First-principles data

PBEsol on HSE06 geometries predicts that Ir_{In} in cubic indium sesquioxide (charge +2, spin 1, on the In site with 6 O at a mean 2.18 Å, about Ci symmetry, nucleus: In with 6 O at 2.12 to 2.28 Å, 3.37 Å from the atom with the most spin, mean of 2 alike) has a CQ(¹¹⁵In) of 154 MHz and a local spin population from Voronoi analysis of -0.002 electrons.